Simulation summary

| compound | case | functional | remark | W-F distance in the transition state (breaking bond) [Å] | F-Si distance in the transition state (forming bond) [Å] | magnitude of the transition state's imaginary frequency (rigid slab) [cm-1] | net Bader charge on the adsorbate in the transition state [e] | zero-point correction to the forward barrier [eV] |
|---|---|---|---|---|---|---|---|---|
| WOF₄* + Si* → WOF₃* + SiF* step on Si-terminated tetragonal WSi₂(112) bearing a Si precoverage of 14.5 atoms per nm² | periodic surface cell of 1.24 square nanometres | rev-vdW-DF2 | the surface itself rearranges; the layer rearranges into a higher form than its reference, and a lower one may exist; the search may have missed a lower arrangement of the layer | 2.07 | 1.95 | 63 | -0.11 | -0.03 |